Compound, System, Theory, Remark, Activation energy in the easiest direction minus the bulk value [eV], "Qgb − Qv + E_seg (minimum over directions, E_seg < 0 for segregation) [eV]"
O diffusion along the Σ7 (321)[-111] symmetric tilt grain boundary in bcc Mo, -, DFT (r2SCAN), "this method missed its lab check; the path in the bulk is nearly flat, and its top is unsure", 0.44, -1.97
aluminum grain boundary diffusion in fcc copper at the Σ9 (114)[1-10] symmetric tilt GB, -, RPBE, the same calculation in r2SCAN missed its lab check; may depend on the cell's width, -0.37, -0.40
Ru diffusion along the Σ5 (001) twist grain boundary in fcc Rh, -, DFT (PBEsol), the same calculation in r2SCAN missed its lab check; may depend on the cell's width; not relaxed in its magnetic state, -2.17, -2.24
"Ru hopping along the Rh/TiN coincidence interface (Rh(111) ∥ TiN(111), Ti-terminated)", "16:13 lattice match, 13.9° rotation, strains of -0.4% and -0.4% in TiN", DFT (r2SCAN), "this method missed its lab check; an idealized interface; metastable, as the host can rebuild around the defect; not relaxed in its magnetic state", -0.30, -0.20